With r²SCAN, we obtain for Bi on Al's site in wurtzite AlN (P63mc) (neutral) a smallest eigenvalue of the on-site force-constant matrix of Bi of 19.1 eV/Å², a Bi self-force constant in the principal direction of intermediate stiffness of 20.7 eV/Å² and a largest eigenvalue of the on-site force-constant matrix of Bi of 20.7 eV/Å².
With r²SCAN, we obtain for Bi on C's site in 3C-SiC (F-43m) (charge +1) a Bi self-force constant (same in all directions) of 27.4 eV/Å².